Computed values

bilayer In$_2$S$_3$ in the α-In$_2$Se$_3$ structure with oppositely polarized layers (tetrahedral sides inward, AcBbA BcCaB stacking), biaxially strained by +2%, stacking written from the bottom layer up, anion sites capitalized
functional: rev-vdW-DF2
remark: not checked against measurements; a layer's own planes slip at some shifts, so it may keep its form only by symmetry
VBM relative to the vacuum level above: -7.225 eV
energy of the conduction band bottom with the top-side vacuum level set to zero: -6.410 eV

a bilayer of SnSSe (S-Sn-Se from the bottom) on SnSe2 in AbC AbC stacking, sites lettered from the bottom, anions in capitals, strained to a common lattice
functional: rev-vdW-DF2
remark: not checked against measurements
VBM relative to the vacuum level above: -5.901 eV
energy of the conduction band bottom with the top-side vacuum level set to zero: -5.402 eV

bilayer of BiTeBr (Te-Bi-Br from the bottom) in AbC AbC stacking, stacking listed bottom to top, anions in uppercase
functional: HSE06 on r2SCAN+rVV10 geometries
remark: not checked against measurements
VBM relative to the vacuum level above (at 0.24 of the way from Γ to K): -7.005 eV
VBM weight on layer 1 from the bottom: 4 %
VBM weight on layer 2 from the bottom: 96 %
E$_C$(Γ) − E$_{vac}$,top: -5.574 eV
layer-projected weight of the conduction band minimum (CBM) on layer 1 from the bottom: 94 %
layer-projected weight of the conduction band minimum (CBM) on layer 2 from the bottom: 6 %

a 5-layer stack of H-MoTe2 in AbA BcB CaC BcB CaC stacking, sites lettered from the bottom, anions in capitals
functional: rev-vdW-DF2 with spin-orbit coupling
remark: not checked against measurements
valence-band maximum (VBM) at K vs. vacuum above the slab: -4.948 eV
VBM weight on layer 1 from the bottom: 0.00 %
VBM weight on layer 2 from the bottom: 1 %
VBM weight on layer 3 from the bottom: 43 %
VBM weight on layer 4 from the bottom: 2 %
VBM weight on layer 5 from the bottom: 54 %

an antiparallel bilayer of MgBr2 on GaSe in AbbA CbA stacking, sites lettered from the bottom, anions in capitals, strained to a common lattice
functional: rev-vdW-DF2
remark: not checked against measurements
VBM relative to the vacuum level above: -5.814 eV
energy of the conduction band bottom with the top-side vacuum level set to zero: -4.062 eV

AbbA BccB stacking of GaSe-type Ga$_2$SeTe (Se-Ga-Ga-Te from the bottom) on GaSe-type Ga$_2$SeTe (Te-Ga-Ga-Se from the bottom), stacking listed bottom to top, anions in uppercase
functional: optB86b-vdW
remark: not checked against measurements
VBM relative to the vacuum level above: -5.135 eV
energy of the conduction band bottom with the top-side vacuum level set to zero: -4.139 eV

GaS, 4 layers, AbbA CaaC AccA CbbC stacking order, stacking listed bottom to top, anions in uppercase
functional: DFT (LDA)
remark: not checked against measurements
VBM relative to the vacuum level above: -5.831 eV
energy of the conduction band bottom with the top-side vacuum level set to zero: -4.224 eV

a 6-layer stack of MoS2 in AbA BcB CaC BcB CaC AbA stacking, sites lettered from the bottom, anions in capitals
functional: DFT (LDA)
remark: not checked against measurements
VBM relative to the vacuum level above: -5.513 eV
energy of the conduction band bottom with the top-side vacuum level set to zero: -4.747 eV

bilayer of BiTeI (Te-Bi-I from the bottom) on BiTeI (I-Bi-Te from the bottom) in AcB CaB stacking, stacking listed bottom to top, anions in uppercase
functional: DFT (LDA)
remark: not checked against measurements
VBM relative to the vacuum level above: -5.526 eV
energy of the conduction band bottom with the top-side vacuum level set to zero: -4.538 eV

monolayer GaInS$_2$Se in the α-In$_2$Se$_3$ structure (bottom to top: S-Ga-Se-In-S), polarization-flipped form with the fourfold metal on top, at the lattice of the polar form with the fourfold metal at the bottom
functional: DFT-r2SCAN
remark: not checked against measurements
VBM relative to the vacuum level above: -5.567 eV
energy of the conduction band bottom with the top-side vacuum level set to zero: -4.187 eV

bilayer of GaSe-type Ga2SeTe (Se-Ga-Ga-Te from the bottom) on SnSe2 in AbC AccA stacking, stacking order: bottom → top, anions: uppercase, in-plane lattices: strained to match
functional: rev-vdW-DF2 with spin-orbit coupling
remark: not checked against measurements; rough, as the gap is nearly or fully closed
vacuum-aligned VBM at Γ (upper-side vacuum): -4.806 eV
VBM weight on layer 1 from the bottom: 0.00 %
VBM weight on layer 2 from the bottom: 100 %
CB edge position (M point) vs. top vacuum level: -4.842 eV
layer-projected weight of the conduction band minimum (CBM) on layer 1 from the bottom: 94 %
layer-projected weight of the conduction band minimum (CBM) on layer 2 from the bottom: 6 %

vertical stack of monolayer PtS$_2$ (top) and polar monolayer CuGaP$_2$Se$_6$ (bottom), PtS$_2$ on the polar layer's Cu-bearing face, √3×√3 on 1×1 cells twisted by 30°, polar layer strained to fit with its dipole pointing at the interface
functional: optB86b-vdW
remark: not checked against measurements; the polarity is only the starting one, as the polar layer doesn't keep both
VBM relative to the vacuum level above: -5.469 eV
energy of the conduction band bottom with the top-side vacuum level set to zero: -4.802 eV

bilayer of boron phosphide on WSSe (Se-W-S from the bottom) in AbA Bc stacking, stacking order: bottom → top, anions: uppercase, in-plane lattices: strained to match
functional: HSE06 on r2SCAN+rVV10 geometries
remark: not checked against measurements
valence-band maximum (VBM) at K vs. vacuum above the slab: -5.492 eV
VBM weight on layer 1 from the bottom: 2 %
VBM weight on layer 2 from the bottom: 98 %
K-valley conduction band edge E$_c$ relative to the vacuum level on the upper side: -4.195 eV
layer-projected weight of the conduction band minimum (CBM) on layer 1 from the bottom: 6 %
layer-projected weight of the conduction band minimum (CBM) on layer 2 from the bottom: 94 %

6-layer stack of BN in Ab Ca Ab Bc Ca Ab stacking, stacking listed bottom to top, anions in uppercase
functional: r2SCAN+rVV10
remark: not checked against measurements
VBM relative to the vacuum level above (at 0.95 of the way from Γ to K): -5.645 eV
VBM weight on layer 1 from the bottom: 14 %
VBM weight on layer 2 from the bottom: 79 %
VBM weight on layer 3 from the bottom: 7 %
VBM weight on layer 4 from the bottom: 0.00 %
VBM weight on layer 5 from the bottom: 0.00 %

stack of two WSSe monolayers with opposing dipoles (S-W-Se/Se-W-S) in the AbA BcB arrangement, 8 GPa pressure applied perpendicular to the layers, first letter is the lowest site, anion sites in capitals
functional: DFT (LDA)
remark: not checked against measurements
VBM relative to the vacuum level above: -5.571 eV
energy of the conduction band bottom with the top-side vacuum level set to zero: -4.520 eV